First-principles data

r2SCAN+rVV10 predicts that stannite Cu$_2$CdSnTe$_4$ has a shear modulus of 20 GPa and a Young's modulus of 54 GPa.
r²SCAN gives Lu$_2$O$_2$(O$_2$) in C2/m a shear modulus of 78 GPa and a Young's modulus of 203 GPa.
r²SCAN predicts that Ag$_3$BiMg$_2$O$_6$ in R$\bar{3}$c has a shear modulus of 35 GPa and a Young's modulus of 96 GPa.
r2SCAN+rVV10 gives BaIn in Cmcm a shear modulus of 18 GPa and a Young's modulus of 45 GPa.
r2SCAN+rVV10 gives olivine lithium magnesium phosphate a shear modulus of 68 GPa and a Young's modulus of 166 GPa.
r²SCAN predicts that TlTiSbO$_6$ in P312 has a shear modulus of 58 GPa and a Young's modulus of 153 GPa.
r2SCAN+rVV10 gives Ca$_2$CdSe$_3$ in Cc a shear modulus of 6 GPa and a Young's modulus of 17 GPa.
r²SCAN gives CrFeP in Pnma a shear modulus of 145 GPa and a Young's modulus of 344 GPa.
r²SCAN gives K$_2$Zn$_6$O$_7$ in Pnnm a shear modulus of 38 GPa and a Young's modulus of 102 GPa.
r2SCAN+rVV10 predicts that TiNb$_2$C$_3$ in P$\bar{3}$m1 has a shear modulus of 214 GPa and a Young's modulus of 519 GPa.
r²SCAN gives Gd$_3$MgO in Pm$\bar{3}$m a shear modulus of 40 GPa and a Young's modulus of 100 GPa.
r²SCAN gives SnS$_2$ (tin disulfide) in Fdd2 a shear modulus of 7 GPa and a Young's modulus of 18 GPa.
r2SCAN+rVV10 predicts that Ta3O6N in Cm has a shear modulus of 82 GPa and a Young's modulus of 219 GPa.
r²SCAN gives Mg$_3$SeS$_2$ in Cc a shear modulus of 20 GPa and a Young's modulus of 54 GPa.
r2SCAN+rVV10 gives Tl$_4$As$_2$S$_5$ in Cm a shear modulus of 7 GPa and a Young's modulus of 19 GPa.
r²SCAN predicts that Zr5AlSn2 in I4/mcm has a shear modulus of 57 GPa and a Young's modulus of 146 GPa.
r2SCAN+rVV10 predicts that Mg$_2$ZnS$_3$ in Cmc2$_1$ has a shear modulus of 24 GPa and a Young's modulus of 63 GPa.
DFT-LDA gives Pt$_2$Te$_3$ in R$\bar{3}$m a shear modulus of 42 GPa and a Young's modulus of 107 GPa.
r²SCAN gives MnNi$_4$Zn$_3$ in R$\bar{3}$m a shear modulus of 67 GPa and a Young's modulus of 178 GPa.
r2SCAN+rVV10 gives Ca$_2$TlPb$_5$ in Pbam a shear modulus of 17 GPa and a Young's modulus of 45 GPa.
r²SCAN gives CaBi$_2$Se$_4$ in Pm a shear modulus of 16 GPa and a Young's modulus of 40 GPa.
r2SCAN+rVV10 gives ThCuPO in P4/nmm a shear modulus of 83 GPa and a Young's modulus of 211 GPa.
r²SCAN predicts that Ti4GaSn in P-6m2 has a shear modulus of 69 GPa and a Young's modulus of 175 GPa.
r2SCAN+rVV10 gives Sc$_2$SbTe in P4/mmm a shear modulus of 43 GPa and a Young's modulus of 107 GPa.